Computed values

[TASK] an O vacancy with added H near the interface of amorphous HfO2 on amorphous SiO2 (model 2), 0.3 Å into the amorphous HfO2 from interface 1 (remark: one site in one model; shallow levels aren't counted; the passivant doesn't stay bonded at the defect): stable charge with the Fermi level at the VBM of amorphous HfO2 = 3 e, stable charge with the Fermi level at the CBM of amorphous HfO2 = -1 e